DFT results

In$_2$Hf$_2$Se$_{12}$P$_2$ (P$\bar{1}$, #2) | r²SCAN+rVV10 | ρ: 5.70 g/cc | energy above the lowest-energy combination of other phases: 50 meV atom⁻¹ | cohesive energy E$_c$: 3.94 eV per atom
Mn4HTe2Br3 (P21) | r²SCAN+rVV10 | net spin moment: 0.00 μB/atom
AlBi2O5 (P1) | r²SCAN+rVV10 | calculated minimum direct band gap: 1.30 eV
Co$_3$LiC (Pm$\bar{3}$m, #221) | PBEsol | net spin moment: 0.39 μB/atom
Al$_3$Si$_4$Sb$_3$ (Pm, #6) | r²SCAN+rVV10 | formation enthalpy: -0.09 eV per atom
VTiZrO$_6$ (Pna2$_1$, #33) | r²SCAN+U | calculated E$_g$: 1.21 eV
CrAlZn$_3$N$_4$ (P1, #1) | r2SCAN | cell volume per atom: 11.7 A^3/atom
Ga$_4$Co$_2$Mn (Cmmm, #65), double counting: fixed, kelvin: 600 | r²SCAN+DMFT at 600 K with a fixed double counting | magnetic-ion contribution to the states at the poorer edge of the DMFT gap (0 if there is no gap or a wide band sets it): 0.00 %
K3DyF6 (P-3m1) | r2SCAN | formation enthalpy: -3.58 eV per atom
NbO(PO$_4$) (niobium oxyphosphate) (Cc, #9), (110) facet | r2SCAN | surface energy: 1.03 J/m2
AlCrV (I4mm, #107) | r2SCAN | incompressibility: 120 GPa
ZrB$_8$ (C2/m, #12) | r2SCAN | cell volume per atom: 8.3 A^3/atom
AlGa$_4$As$_5$ (I$\bar{4}$, #82) | r2SCAN | incompressibility: 73 GPa
Zr2WCrB2N2 (Amm2) | r2SCAN | net spin moment: 0.00 μB/atom
Cu$_2$Ca$_2$Te$_3$ (C2/m, #12) | r2SCAN | ρ: 5.24 g/cc | energy above the lowest-energy combination of other phases: 33 meV atom⁻¹ | cohesive energy E$_c$: 3.78 eV per atom | total density of states (TDOS) at E$_F$: 0.01 per eV per atom
CdNa$_4$O$_3$ (P$\bar{1}$, #2) | r²SCAN+rVV10 | formation enthalpy: -1.36 eV per atom